- GaAl3O6 [Cm], -0.75% biaxial strain in the (001) plane: DFT (PBEsol) average electron effective mass 0.35 m0
- barium aluminum titanium oxide (BaAl₂TiO₆) [P4/mmm], same cell size and shape as SrAl₂TiO₆: SCAN average electron effective mass 0.98 m0
- brookite TiO2 [Pbca], -0.8% biaxial strain in the (010) plane: DFT (PBEsol) average electron effective mass 1.52 m0 [measured: unstrained TiO2 (anatase, I41/amd): electron mass = 1 m_e (smallest effective mass, slightly oxygen-deficient)]
- H2O [P42nm]: rSCAN average electron effective mass 0.44 m0
- C1 K4 Mo1 O6 [C2]: DFT (r2SCAN) average electron effective mass 0.63 m0
- K2LiSb [Cmcm]: WC average electron effective mass 0.15 m0
- Ge1 O6 Si2 [C2], (001) in-plane biaxial strain of +2%, no out-of-plane cell relaxation: PBE+D3(BJ) average electron effective mass 0.66 m0
- InAl3P2As2 [Pmm2], +1.5% biaxial strain in the (010) plane: DFT (PBEsol) average electron effective mass 0.30 m0
- ordered TlCl₀.₅Br₀.₅ [P4/mmm]: DFT (PBE) (remark: doubtful) average electron effective mass 0.23 m0
- BaMgTe2O7 [Ama2], +3% uniaxial strain along [100], other dimensions held: DFT (PBE) average electron effective mass 1.19 m0
- CdZnSiO4 [Imma]: DFT (PBEsol) average electron effective mass 0.24 m0
- yttrium indium nitride (YInN₂) [R3̄m]: LAK average electron effective mass 0.20 m0
- molybdenum disulfide, free-standing 2D crystal, +1% uniaxial strain along the shortest lattice vector, other dimensions fixed: DFT-LDA average electron effective mass 0.44 m0
- C2 Si1 Zr1 [P6₃mc]: DFT (PBEsol) average electron effective mass 0.21 m0
- HfGeSi4N8 [I-4], +1.5% uniaxial strain along [001], other dimensions held: GFN1-xTB (tight binding) average electron effective mass 1.00 m0
- Cu2InGaTe4 [I-4], -1.5% uniaxial strain along [001]: DFT (PBEsol) (remark: doubtful: the gap is so narrow that the bands may be inverted) average electron effective mass 0.03 m0